2H-MoSe2 (space group P63/mmc) with Fe replacing 4.17% of the Mo atoms (6.7×10²⁰ cm⁻³), layered bulk, q = 0 dopants in a periodic supercell, cell fixed at the host r2SCAN+rVV10 lattice, dopant site mm2, spin-orbit coupling not included by LAK on r2SCAN+rVV10 geometries (remark: not checked against measurements; another form is close in energy, and other methods may prefer it) => supercell magnetic moment per dopant atom 2 Bohr magnetons, Fe local moment 2.14 Bohr magnetons, magnetic moment on the atoms neighboring Fe -0.26 Bohr magnetons